DFT results

r2SCAN meta-GGA gives Cr3S4-type FeTi2S4 a maximum local magnetic moment of 3.05 μB, a μ_0M_s of 0.21 T, an absolute DOS spin polarization at EF of 65 % and an energy of the lowest non-ferromagnetic order relative to the ferromagnetic state of 9 meV per magnetic atom. r2SCAN meta-GGA gives CdRuO4 [#2] a maximum local magnetic moment of 0.77 μB, a μ_0M_s of 0.00 T and an energy of the lowest non-ferromagnetic order relative to the ferromagnetic state of -52 meV per magnetic atom. r2SCAN+U gives W3O8 [#55] a maximum local magnetic moment of 0.60 μB, a μ_0M_s of 0.00 T, an absolute DOS spin polarization at EF of 0.00 % and an energy of the lowest non-ferromagnetic order relative to the ferromagnetic state of -52 meV per magnetic atom. r2SCAN meta-GGA gives RuTaO4 [#12] (remark: the magnetic order is undecided) a maximum local magnetic moment of 0.60 μB, a μ_0M_s of 0.00 T, an absolute DOS spin polarization at EF of 0.00 % and an energy of the lowest non-ferromagnetic order relative to the ferromagnetic state of -2 meV per magnetic atom.